Simulation summary

PdNiGe<sub>2</sub> (Pmn2<sub>1</sub>, orthorhombic) by MACE-MPA-0 (machine-learned potential) => V/N 15.2 Å³ per atom
BaSrZrTiO<sub>6</sub> (Pmm2, orthorhombic), periodic 2/2 multilayer by DFT (PBEsol) (remark: doubtful) => direction-averaged hole mass m<sub>h</sub> (harmonic mean) 1.409 mₑ